rhombohedral Ba2CeFe2O6 [R-3m, no. 166] by r2SCAN+U shifted to the HSE06 gap -> long-wavelength refractive index 2.08, high-frequency dielectric constant 4.32, refractive index at 589 nm 2.19, static electronic birefringence 0.121, 589 nm birefringence 0.165, threshold energy for direct absorption of 1 per micrometer 2.89 eV
monoclinic Ra2AcNbO6 [C2/m, no. 12] by DFT-r2SCAN -> formation energy -3.2 eV atom⁻¹
tetragonal ScTi2V [P4/mmm, no. 123] by DFT-r2SCAN -> magnetic moment at the Sc site 0.50 Bohr magnetons, magnetic moment at the Ti site 0.48 Bohr magnetons, magnetic moment at the V site -1.73 Bohr magnetons
tetragonal VMoPt4 [P4/mmm, no. 123] by DFT-r2SCAN -> electronic density of states N(E_F) with SO coupling 0.66 per eV per atom
monoclinic LaSc3Te6 [P21/m, no. 11] by r2SCAN+rVV10 -> average Bader volume of La 22.6 Å³, average Bader volume of Sc 12.1 Å³, average Bader volume of Te 40.1 Å³
ZrTiCSe [P-3m1] by DFT-r2SCAN (remark: metallic, and in good metals electrons carry most of the heat) -> Pugh's ratio B/G 1.38, longitudinal wave velocity 7.08 km/s, transverse acoustic velocity 4.30 km/s, average sound velocity 4.75 km/s, θ_D 574 K, minimum lattice thermal conductivity κ_min 1.4 W m⁻¹ K⁻¹
tetragonal SrNiRhGe2 [P4/nmm, no. 129] by DFT-r2SCAN -> mean Bader effective charge Q_B of Sr 1.37 e, mean Bader effective charge Q_B of Ni -0.46 e, mean Bader effective charge Q_B of Rh -0.60 e, mean Bader effective charge Q_B of Ge -0.16 e
triclinic C15H13BrO5S [P-1, no. 2] by r2SCAN+rVV10 shifted to the HSE06 gap -> threshold energy for direct absorption of 1 per micrometer 3.80 eV, calculated onset–gap separation (E_onset − E_gap) 0.39 eV, threshold energy for direct absorption of 10 per micrometer 3.86 eV, coefficient of direct absorption for 589 nm light 0.00 per μm, maximum theoretical PV efficiency for a 0.5-micrometer-thick absorber (direct absorption only) 0.4 %
TaRuSb [F-43m] by GW (G₀W₀@r2SCAN) -> calculated E_g 0.9 eV
trigonal LiAgTeCl6 [P-31c, no. 163] by r2SCAN + SOC -> spin splitting ΔE_VB 0.00 meV, valence-band spin-splitting constant 0.00 eV Å, spin-splitting energy ΔE (CB) 0.00 meV, conduction-band spin-splitting coefficient α 0.00 eV Å
ZnPtCl6 [C2] by r2SCAN+rVV10 -> V_zz at the Zn nucleus 1.09 ×10²¹ V/m², asymmetry parameter η of the Zn EFG tensor 0.35, magnitude of the Zn quadrupole coupling constant 3.20 MHz, max. NQR freq. (Zn) 0.940 MHz
cubic ErAl3 [Pm-3m, no. 221] by DFT-r2SCAN -> rigidity modulus 73.0 GPa, Young's modulus 171 GPa, Poisson ratio 0.17, density 5.54 g/cm^3, inverse volume compressibility 86.2 GPa, universal elastic anisotropy index 0.00 [experimental value: density 5.498 g/cm³ (X-ray density)]
rhombohedral Sc4Pt3Sn [R-3m, no. 166] by DFT-r2SCAN -> reflectance at 450 nm 39 %, reflectance at 550 nm 38 %, reflectance at 633 nm 49 %, reflectance at 650 nm 52 %
BaRhIn4 [Pmma] by DFT-r2SCAN -> product of resistivity and electron mean free path along the least favourable axis 37.4 ×10⁻¹⁶ Ω m²
monoclinic VMn3P4 [Pm, no. 6] by DFT-HSE06 -> calculated E_g 0.0 eV
C6H5AgN2O2S [P212121] by r2SCAN+rVV10 shifted to the HSE06 gap -> threshold energy for direct absorption of 1 per micrometer 3.41 eV, calculated onset–gap separation (E_onset − E_gap) 0.01 eV, threshold energy for direct absorption of 10 per micrometer 3.99 eV, coefficient of direct absorption for 589 nm light 0.00 per μm, maximum theoretical PV efficiency for a 0.5-micrometer-thick absorber (direct absorption only) 1.6 %
tetragonal V2MnRu3 [P4/mmm, no. 123] by DFT-r2SCAN -> rigidity modulus 111 GPa, Young's modulus 286 GPa, Poisson ratio 0.29, density 9.35 g/cm^3, inverse volume compressibility 221 GPa, universal elastic anisotropy index 0.09
monoclinic KTb(C2O4)(SO4)·H2O [P21/c, no. 14] by r2SCAN+rVV10 -> mean Bader effective charge Q_B of K 0.89 e, mean Bader effective charge Q_B of Tb 2.34 e, mean Bader effective charge Q_B of H 0.64 e, mean Bader effective charge Q_B of C 1.76 e, mean Bader effective charge Q_B of S 4.11 e, mean Bader effective charge Q_B of O -1.35 e
monoclinic Na3Ba2PaS6 [C2/m, no. 12] by r2SCAN+rVV10 -> V_zz at the Ba nucleus 6.86 ×10²¹ V/m², asymmetry parameter η of the Ba EFG tensor 0.42, magnitude of the Ba quadrupole coupling constant 39.2 MHz, max. NQR freq. (Ba) 20.2 MHz, V_zz at the Pa nucleus -5.30 ×10²¹ V/m², asymmetry parameter η of the Pa EFG tensor 0.03
monoclinic Fr2K4Fe2O5 [C2/m, no. 12] by r2SCAN+U -> average Bader volume of Fr 38.7 Å³, average Bader volume of K 19.7 Å³, average Bader volume of Fe 16.1 Å³, average Bader volume of O 18.6 Å³
orthorhombic Ba2PtSb3 [Fmmm, no. 69] by r2SCAN+rVV10 -> calculated E_g (with SOC) 0.00 eV
La5AlSn2 [I4/mcm] by DFT-r2SCAN -> V/N 33 Å3/atom
tetragonal MgRh4CuGa2 [P4/mmm, no. 123] by DFT-r2SCAN -> Ga 4p electron count per atom (filled states) 2.3, occupied Ga 4p band center relative to the Fermi level -3.65 eV
chlorothionite (K2Cu(SO4)Cl2) by r2SCAN+U -> magnitude of the S quadrupole coupling constant 3.67 MHz, max. NQR freq. (S) 2.03 MHz